We ran DFT (r2SCAN) on Ag2HfAs2O6 (C2/m) and found that its occupation n_4p per As atom is 1.7, its As 4p-band center vs. VBM (occupied states) is -4.97 eV, its occupation n_2p per O atom is 5.0 and its O 2p-band center vs. VBM (occupied states) is -3.36 eV.